{"compound": "monoclinic HfO₂ (1̄11) surface after fluorination (18.3 × 10¹⁴ F atoms/cm²)", "system": "surface Hf atom (bonded to 4 F and O, and to 2 N of the adsorbate; 0.1 Å below the adsorbate-free surface's top heavy atom) beside intact adsorbed SiH(NMe2)3, areal coverage of 0.76 per square nanometer", "method": "r2SCAN+rVV10", "remark": "the surface is metastable, as it has a lower form; a bond of the surface opens", "shortest bond length Hf-F [Å]": 1.91, "longest bond length Hf-F [Å]": 2.14, "bond length Hf-O [Å]": 2.07, "shortest bond length Hf-N (to the adsorbate) [Å]": 2.33, "longest bond length Hf-N (to the adsorbate) [Å]": 2.46}